Q: What does one-shot HSE06 on r2SCAN+rVV10 orbitals and geometries give for a free-standing (-111) film of 6 cation layers cut from monoclinic (P21/c) Hf0.5Zr0.5O2 (Hf and Zr in alternate planes, bare, doped with 1 Si for Hf per 44 Å² cell, dopants in the second cation layer) (remark: not checked against measurements)?
A: The Si dopant formation energy with α-cristobalite as the source and m-HfO$_2$ as the sink is 2.225 eV per Si.

Task: estimate the one-shot HSE06 on r2SCAN+rVV10 orbitals and geometries result for an unsupported 6-cation-layer HfO$_2$ (101) slab cleaved from the tetragonal P42/nmc phase (indexed on a 3.6 × 3.6 × 5.2 Å cell, 1×2 cell, bare, doped with 1 Si for Hf per 89 Å² cell, dopants in the middle layers) (remark: not checked against measurements).
Answer: Si dopant formation energy with α-cristobalite as the source and m-HfO$_2$ as the sink 0.910 eV per Si

Task: estimate the r2SCAN+rVV10 result for an unsupported (-111) nanosheet comprising 6 cationic layers of m-ZrO$_2$ (P21/c) (bare, doped with 1 Si for Zr per 44 Å² cell, dopants in the outermost cation layer) (remark: not checked against measurements).
Answer: Si dopant formation energy with α-cristobalite as the source and m-ZrO$_2$ as the sink 0.932 eV per Si and doping-induced change in the vacuum level difference (dopant-side surface minus opposite surface) 0.70 eV